{"formula": "hcp zinc", "sg": "P63/mmc", "case": "under biaxial strain of +1.2% in the (0001) plane", "xc": "DFT-PBEsol", "strain perpendicular to the (0001) plane [%]": -1.478}
{"formula": "BaAlGeH", "sg": "P3m1", "case": "under biaxial strain of -2% in the (0001) plane", "xc": "DFT-PBEsol", "strain perpendicular to the (0001) plane [%]": 1.684}
{"formula": "SiC", "sg": "P-6m2", "case": "-1% biaxial strain in the (0001) plane", "xc": "rev-vdW-DF2", "strain perpendicular to the (0001) plane [%]": 0.203}
{"formula": "NiAs-type palladium monotelluride", "case": "under biaxial strain of +0.75% in the (0001) plane", "xc": "DFT-PBEsol", "strain perpendicular to the (0001) plane [%]": -0.710}